Simulation summary

ScGaO3 in Pm-3m | PBE | elastic constant C44 76.07 GPa | Poisson's ratio (Voigt–Reuss–Hill average) 0.290 | longitudinal acoustic velocity (polycrystalline average) 7.808 km s⁻¹ | transverse sound velocity vt of the polycrystalline aggregate 4.246 km s⁻¹ | Debye temperature from elastic constants 638.0 K